* B2 YbZn (Pm-3m): r2SCAN L* 76, colour parameter a* 6, CIELAB b* (+ yellow, − blue) 2, chroma C* 6
* NiAu3Zn (Cmcm): r2SCAN L* 82, colour parameter a* -3, CIELAB b* (+ yellow, − blue) 1, chroma C* 3
* hexagonal Hf4AlC2P (P-6m2, hexagonal): r2SCAN L* 73, colour parameter a* 4, CIELAB b* (+ yellow, − blue) 2, chroma C* 4
* tetragonal La2ScPt3Al4 (P-4m2, tetragonal): r2SCAN L* 78, colour parameter a* 0.00, CIELAB b* (+ yellow, − blue) 7, chroma C* 7
* orthorhombic Zr3IrS (Cmcm, orthorhombic): r2SCAN L* 79, colour parameter a* -1, CIELAB b* (+ yellow, − blue) 9, chroma C* 10
* tetragonal Co2CrGa (P4/mmm, tetragonal): r2SCAN L* 79, colour parameter a* -2, CIELAB b* (+ yellow, − blue) -2, chroma C* 3
* tetragonal YMgSn2 (I-42m, tetragonal): r2SCAN L* 81, colour parameter a* 0.00, CIELAB b* (+ yellow, − blue) -1, chroma C* 1
* tetragonal Nb5Cu4Si4 (I4/m, tetragonal): r2SCAN L* 76, colour parameter a* 1, CIELAB b* (+ yellow, − blue) 2, chroma C* 2
* orthorhombic Fe4Co (Fmmm, orthorhombic): r2SCAN L* 78, colour parameter a* 1, CIELAB b* (+ yellow, − blue) 2, chroma C* 3
* monoclinic La3NTeSe (P21/m, monoclinic): r2SCAN+rVV10 L* 49, colour parameter a* -5, CIELAB b* (+ yellow, − blue) -7, chroma C* 9
* CaRu2Ga2C (P4/mmm): r2SCAN L* 75, colour parameter a* 3, CIELAB b* (+ yellow, − blue) 5, chroma C* 6
* orthorhombic BaNi5Sb3 (Cmcm, orthorhombic): r2SCAN L* 77, colour parameter a* 0.00, CIELAB b* (+ yellow, − blue) 18, chroma C* 18
* wilkmanite (Ni3Se4) (C2/m): r2SCAN L* 82, colour parameter a* -1, CIELAB b* (+ yellow, − blue) 9, chroma C* 9
* orthorhombic CaMgPdGa2 (Imm2, orthorhombic): r2SCAN L* 82, colour parameter a* -1, CIELAB b* (+ yellow, − blue) 4, chroma C* 4
* tetragonal V5Cr4Au (P4/mmm, tetragonal): r2SCAN L* 79, colour parameter a* -2, CIELAB b* (+ yellow, − blue) -4, chroma C* 5
* tetragonal Cu2MgGaS4 (I-42m, tetragonal): r2SCAN L* 40, colour parameter a* 0.00, CIELAB b* (+ yellow, − blue) -12, chroma C* 12
* tetragonal Nb4Rh5Zn (P4/mmm, tetragonal): r2SCAN L* 83, colour parameter a* -1, CIELAB b* (+ yellow, − blue) 3, chroma C* 4
* L12 titanium trialuminide: r2SCAN L* 75, colour parameter a* -4, CIELAB b* (+ yellow, − blue) 2, chroma C* 5
* monoclinic SrPtAl11 (C2/m, monoclinic): r2SCAN L* 90, colour parameter a* 0.00, CIELAB b* (+ yellow, − blue) 0.00, chroma C* 0.00
* rhombohedral Cs2PaW3O12 (R-3m, rhombohedral): r2SCAN L* 44, colour parameter a* -1, CIELAB b* (+ yellow, − blue) -7, chroma C* 7
* HfZrRh2Cu2In2 (P-4m2): r2SCAN L* 71, colour parameter a* -5, CIELAB b* (+ yellow, − blue) -10, chroma C* 11
* trigonal Zr2PdAu3Al2 (P3m1, trigonal): r2SCAN L* 75, colour parameter a* 0.00, CIELAB b* (+ yellow, − blue) -3, chroma C* 3
* rhombohedral SrLa2P (R3m, rhombohedral): r2SCAN+rVV10 L* 66, colour parameter a* 4, CIELAB b* (+ yellow, − blue) 12, chroma C* 13
* orthorhombic LaNi4Sn (Cmmm, orthorhombic): r2SCAN L* 81, colour parameter a* 2, CIELAB b* (+ yellow, − blue) 8, chroma C* 8